Computed values

Formula, Case, Method, Remark, Result
InGaZnO4 with an amorphous structure, "O atom (bonded to 1 In, 1 Ga and 1 Zn; 3.24 Å from the defect) at interstitial H (charge -1; as a hydroxyl; nearest metals Zn at 2.5 Å, Ga at 2.6 Å, Ga at 2.6 Å, Zn at 2.7 Å and In at 3.0 Å)", LAK on r2SCAN geometries, "such values missed their lab check; a learned potential made the glass; it may ionize in a larger cell; metals trap two of the electrons, and in HSE06 such forms are almost never as stable as charge +1; includes a lasting rearrangement of the glass", ¹⁷O quadrupolar coupling constant C_Q -3.19 MHz
amorphous In-Ga-Zn oxide (In:Ga:Zn = 2:1:1), "O atom (bonded to 3 In and 1 Ga; 3.10 Å from the defect) at an O vacancy holding two H (charge +2; as one H on metal and a hydroxyl; the missing O was bonded to 3 In; nearest metals In at 1.9 Å, In at 2.1 Å, In at 2.3 Å, In at 3.1 Å and Ga at 3.3 Å)", r2SCAN, such values missed their lab check; a learned potential made the glass, ¹⁷O quadrupolar coupling constant C_Q -1.48 MHz; asymmetry parameter η of the electric field gradient tensor 0.81
amorphous In-Ga-Zn-O (In:Ga:Zn = 1:2:1), "O atom (bonded to 3 In and 1 Ga at 1.98 to 2.23 Å), defect-free, melt-quenched sample 4", r2SCAN, such values missed their lab check; a learned potential made the glass, ¹⁷O quadrupolar coupling constant C_Q 1.69 MHz; asymmetry parameter η of the electric field gradient tensor 0.40
amorphous Ga-Zn-O with Ga:Zn = 1:5, "O atom (bonded to 1 Ga and 3 Zn; 3.56 Å from the defect) at interstitial H (charge -1; as H on metal; nearest metals Zn at 1.6 Å, Zn at 2.7 Å, Zn at 2.8 Å, Zn at 3.0 Å and Zn at 3.2 Å)", r2SCAN, such values missed their lab check; a learned potential made the glass; usually not the lowest form at this charge; includes a lasting rearrangement of the glass, ¹⁷O quadrupolar coupling constant C_Q -2.55 MHz; asymmetry parameter η of the electric field gradient tensor 0.83
amorphous In-Ga-Zn-O (In:Ga:Zn = 2:1:3), "O atom (bonded to 1 In, 1 Ga and 1 Zn at 1.86 to 2.22 Å), defect-free, melt-quenched sample 2", r2SCAN, such values missed their lab check; a learned potential made the glass, ¹⁷O quadrupolar coupling constant C_Q 4.41 MHz; asymmetry parameter η of the electric field gradient tensor 0.73
amorphous In-Ga-Zn-O (In:Ga:Zn = 1:3:2), "O atom (bonded to 2 Ga and 1 Zn at 1.84 to 2.01 Å) (the lower in coupling of 2 such), defect-free, melt-quenched sample 2", LAK on r2SCAN geometries, such values missed their lab check; a learned potential made the glass, ¹⁷O quadrupolar coupling constant C_Q 4.64 MHz
amorphous In-Ga-Zn-O (In:Ga:Zn = 1:1:2), "O atom (bonded to 2 Ga and 1 Zn; 2.65 Å from the defect) at interstitial H (charge -1; as a hydroxyl; nearest metals Zn at 2.4 Å, Zn at 2.4 Å, Zn at 2.5 Å, Ga at 2.8 Å and In at 3.0 Å)", LAK on r2SCAN geometries, "such values missed their lab check; a learned potential made the glass; it may ionize in a larger cell; metals trap two of the electrons, and in HSE06 such forms are almost never as stable as charge +1", ¹⁷O quadrupolar coupling constant C_Q -3.79 MHz
amorphous In-Zn-O with In:Zn = 5:1, "O atom (bonded to 3 In and 1 Zn; to 4 In without the defect; 3.13 Å from the defect) at an O vacancy holding one H (charge +1; as H on metal; the missing O was bonded to 4 In; nearest metals In at 2.0 Å, In at 2.2 Å, In at 2.8 Å, In at 3.0 Å and In at 3.6 Å)", r2SCAN, "such values missed their lab check; a learned potential made the glass; the sign means little, as η is near 1", ¹⁷O quadrupolar coupling constant C_Q 3.75 MHz; asymmetry parameter η of the electric field gradient tensor 0.96